Ni3IrSi4 in R3, Co incorporated on the Ni sublattice (CoNi), substitution level 1/12 | hybrid DFT (HSE06) | density of states within about 0.4 eV of the Fermi level 0.186 states/eV per atom
NbGeC2 in P3m1 | optB88-vdW | density of states within about 0.4 eV of the Fermi level 0.342 states/eV per atom
Hg2CuTi-type CoMn2Ge, neutral Mn-on-Ge antisite defect (MnGe), periodic cell with 32 atoms | DFT (PBEsol) (remark: doubtful) | density of states within about 0.4 eV of the Fermi level 0.763 states/eV per atom | spin polarisation near the Fermi level 61.54 % | net spin moment of the cell 27 μB | largest spin moment on one atom 2.955 μB
ZnY8P3Te4 in R-3m, As incorporated on the P sublattice (AsP), substitution level 1/6 | DFT (r2SCAN) | density of states within about 0.4 eV of the Fermi level 0.400 states/eV per atom